CaCuAsF (P4/nmm)
functional: PET-MAD-S 1.6 (machine-learned potential)
formation energy: -2.0 eV atom⁻¹